biaxially strained (−3.0%) clean Si(001)-(2×1), reaction SiH2Cl2(g) → SiH2Cl* + Cl* (dissociative adsorption; the two halves go to the two atoms of one dimer) at whichever two nearby dimer atoms give the lowest path (bare Si and bare Si), 2.22 nm² supercell by transition-state theory on rev-vdW-DF2//r²SCAN+rVV10 (remark: r2SCAN+rVV10 missed its lab check on barriers) -> log10 of the rate of crossing the barrier in s⁻¹ (from the gas at 1 Torr, per free site, 400 °C) 2.6, log10 of the rate of crossing the barrier in s⁻¹ (from the gas at 1 Torr, per free site, 600 °C) 2.3, log10 of the rate of crossing the barrier in s⁻¹ (from the gas at 1 Torr, per free site, 800 °C) 2.2, log10 of the rate of crossing the barrier in s⁻¹ (from the gas at 1 Torr, per free site, 1000 °C) 2.1, log10 of the rate constant of crossing the barrier in s⁻¹ (from the adsorbed state, 400 °C) 10.9, log10 of the rate constant of crossing the barrier in s⁻¹ (from the adsorbed state, 600 °C) 11.1
amorphous SiO₂ surface bearing 4.1 Si-CH₃ groups per square nanometer, etch step (*O)2Si(CH3)2 + H2O(g) → (*O)2Si(CH3)(OH) + CH4(g) (H2O replacing CH3), Si center, neighbors before reaction O (1.64 Å), O (1.65 Å), C (1.84 Å) and C (1.85 Å), scission of the 1.85 Å bond, 1.45 nm² cell by transition-state theory on rev-vdW-DF2//r²SCAN+rVV10 (remark: r2SCAN+rVV10 missed its lab check on barriers; may include the release of crowding strain; one patch of a glass that a learned potential made; one site of one small amorphous model) -> log10 of the rate of crossing the barrier in s⁻¹ (from the gas at 1 Torr, per free site, 25 °C) -27.3, log10 of the rate of crossing the barrier in s⁻¹ (from the gas at 1 Torr, per free site, 250 °C) -14.8, log10 of the rate of crossing the barrier in s⁻¹ (from the gas at 1 Torr, per free site, 600 °C) -7.9, log10 of the rate constant of crossing the barrier in s⁻¹ (from the adsorbed state, 25 °C) -23.0, log10 of the rate constant of crossing the barrier in s⁻¹ (from the adsorbed state, 250 °C) -8.5, log10 of the rate constant of crossing the barrier in s⁻¹ (from the adsorbed state, 600 °C) -0.9
Si0.5Ge0.5(100)-(2×1), with one H on each dimer atom, etch step (*Ge)(*GeH)(*Si)SiF + HF(g) → (*Ge)(*GeH)SiF2 + *SiH (HF breaking the Si-Si back bond), at the Si that starts bonded to F at 1.61, Si at 2.36, Ge at 2.40 and Ge at 2.46 Å, whose 2.36 Å bond breaks, 1.22 nm² cell by transition-state theory on HSE06-D3(BJ)//r²SCAN+rVV10 with a ωB97M-V cluster correction (remark: r2SCAN+rVV10 missed its lab check on barriers; one random arrangement of the alloy) -> log10 of the rate of crossing the barrier in s⁻¹ (from the gas at 1 Torr, per free site, 25 °C) -19.9, log10 of the rate of crossing the barrier in s⁻¹ (from the gas at 1 Torr, per free site, 250 °C) -10.1, log10 of the rate of crossing the barrier in s⁻¹ (from the gas at 1 Torr, per free site, 600 °C) -4.7, log10 of the rate constant of crossing the barrier in s⁻¹ (from the adsorbed state, 25 °C) -15.5, log10 of the rate constant of crossing the barrier in s⁻¹ (from the adsorbed state, 250 °C) -3.5, log10 of the rate constant of crossing the barrier in s⁻¹ (from the adsorbed state, 600 °C) 2.9
otherwise hydrogen-covered germanium (110) surface, reaction SnH4(g) → SnH3* + H* (dissociative adsorption) at two bonded surface atoms (bare Ge and bare Ge), 1.36 nm² supercell by transition-state theory on r²SCAN+rVV10 (remark: this method missed its lab check on barriers) -> log10 of the rate of crossing the barrier in s⁻¹ (from the gas at 1 Torr, per free site, 300 °C) 3.1, log10 of the rate of crossing the barrier in s⁻¹ (from the gas at 1 Torr, per free site, 400 °C) 3.0, log10 of the rate of crossing the barrier in s⁻¹ (from the gas at 1 Torr, per free site, 500 °C) 3.0, log10 of the rate constant of crossing the barrier in s⁻¹ (from the adsorbed state, 300 °C) 9.3, log10 of the rate constant of crossing the barrier in s⁻¹ (from the adsorbed state, 400 °C) 9.8, log10 of the rate constant of crossing the barrier in s⁻¹ (from the adsorbed state, 500 °C) 10.1
4H-SiC(0001) with bilayer-height steps and H termination away from the reaction site, reaction SiCl4(g) → SiCl3* + Cl* (dissociative adsorption) at two neighbouring atoms of a step's edge (bare C and bare C), 2.62 nm² supercell by transition-state theory on ωB97M-V//r²SCAN+rVV10 (remark: r2SCAN+rVV10 missed its lab check on barriers; a spin crossing wasn't calculated) -> log10 of the rate of crossing the barrier in s⁻¹ (from the gas at 1 Torr, per free site, 1100 °C) -2.5, log10 of the rate of crossing the barrier in s⁻¹ (from the gas at 1 Torr, per free site, 1350 °C) -1.9, log10 of the rate of crossing the barrier in s⁻¹ (from the gas at 1 Torr, per free site, 1600 °C) -1.4, log10 of the rate constant of crossing the barrier in s⁻¹ (from the adsorbed state, 1100 °C) 6.3, log10 of the rate constant of crossing the barrier in s⁻¹ (from the adsorbed state, 1350 °C) 7.1
H-covered GaN(0001), reaction GeH4(g) + H* → GeH3* + H2(g) (exchange with a surface group; the molecule's H atom bonds to the surface group's H atom, and the rest of the molecule stays on the surface) at a surface Ga atom, H on three top atoms in four, 1.05 nm² cell by transition-state theory on r²SCAN+rVV10 (remark: not checked against measurements) -> log10 of the rate of crossing the barrier in s⁻¹ (from the gas at 1 Torr, per free site, 700 °C) -0.7, log10 of the rate of crossing the barrier in s⁻¹ (from the gas at 1 Torr, per free site, 900 °C) 0.2, log10 of the rate of crossing the barrier in s⁻¹ (from the gas at 1 Torr, per free site, 1100 °C) 0.8, log10 of the rate constant of crossing the barrier in s⁻¹ (from the adsorbed state, 700 °C) 5.0, log10 of the rate constant of crossing the barrier in s⁻¹ (from the adsorbed state, 900 °C) 6.3, log10 of the rate constant of crossing the barrier in s⁻¹ (from the adsorbed state, 1100 °C) 7.2
β-Si₃N₄(0001) with 6.0 surface NH₂ and 6.0 surface NH species per square nanometre, reaction N-H* + Si2Cl6 → N-SiCl3* + SiHCl3 (first ligand exchange; SiCl3 = trichlorosilyl), 1.50 nm² supercell by transition-state theory on rev-vdW-DF2//r²SCAN+rVV10 (remark: r2SCAN+rVV10 missed its lab check on barriers; a higher saddle may lie on the way) -> log10 of the rate of crossing the barrier in s⁻¹ (from the gas at 1 Torr, per free site, 100 °C) -6.3, log10 of the rate of crossing the barrier in s⁻¹ (from the gas at 1 Torr, per free site, 200 °C) -5.0, log10 of the rate of crossing the barrier in s⁻¹ (from the gas at 1 Torr, per free site, 300 °C) -4.1, log10 of the rate of crossing the barrier in s⁻¹ (from the gas at 1 Torr, per free site, 400 °C) -3.5
GaN(0001) surface with spectator H adatoms away from the reaction site, reaction NH3(g) + CH3* → NH2* + CH4(g) (exchange with a surface group; the molecule's H atom bonds to the surface group's C atom, and the rest of the molecule stays on the surface) at a surface B atom next to Ga, three out of four top-layer atoms carry H, as does an Ga next to the site, 1.05 nm² simulation cell by transition-state theory on r²SCAN+rVV10 (remark: not checked against measurements) -> log10 of the rate of crossing the barrier in s⁻¹ (from the gas at 1 Torr, per free site, 700 °C) 2.6, log10 of the rate of crossing the barrier in s⁻¹ (from the gas at 1 Torr, per free site, 900 °C) 2.6, log10 of the rate of crossing the barrier in s⁻¹ (from the gas at 1 Torr, per free site, 1100 °C) 2.7, log10 of the rate constant of crossing the barrier in s⁻¹ (from the adsorbed state, 700 °C) 3.7, log10 of the rate constant of crossing the barrier in s⁻¹ (from the adsorbed state, 900 °C) 5.4, log10 of the rate constant of crossing the barrier in s⁻¹ (from the adsorbed state, 1100 °C) 6.5
a-InGaZnO₄ with 6.9 OH/nm², reaction O-Ta(NtBu)(NEt2)2* + H2O → O-Ta(NtBu)(NEt2)(OH)* + HNEt2 (co-reactant's ligand exchange; following O-H* + Ta(NtBu)(NEt2)3 → O-Ta(NtBu)(NEt2)2* + HNEt2; the grafted Ta is bonded to two O of the surface), 1.16 nm² supercell by transition-state theory on ωB97M-V//r²SCAN+rVV10 (remark: r2SCAN+rVV10 missed its lab check on barriers; a higher saddle may lie on the way; one patch of a glass that a learned potential made; the reference surface relaxed to a lower form) -> log10 of the rate of crossing the barrier in s⁻¹ (from the gas at 1 Torr, per free site, 200 °C) 2.6, log10 of the rate of crossing the barrier in s⁻¹ (from the gas at 1 Torr, per free site, 300 °C) 2.5, log10 of the rate of crossing the barrier in s⁻¹ (from the gas at 1 Torr, per free site, 400 °C) 2.4, log10 of the rate constant of crossing the barrier in s⁻¹ (from the adsorbed state, 100 °C) 2.0, log10 of the rate constant of crossing the barrier in s⁻¹ (from the adsorbed state, 200 °C) 4.3, log10 of the rate constant of crossing the barrier in s⁻¹ (from the adsorbed state, 300 °C) 5.7